Calculated properties

crystal  system  functional  remark  number of s electrons gained within the atom's sphere on introducing the defect
low-density amorphous InGaZnO4 (5.24 g/cm³)  Zn atom (with a share of the trapped electrons; neighbours O at 1.92, 1.95 and 2.41 Å; nearest metal Ga at 2.57 Å; 1.67 Å from the defect) at an O vacancy (charge 0; the missing O was bonded to 1 In, 2 Ga and 1 Zn; nearest metals Zn at 1.7 Å, Ga at 1.8 Å, Ga at 1.9 Å, In at 2.5 Å and Zn at 3.7 Å)  DFT (r2SCAN)  a learned potential made the glass  0.06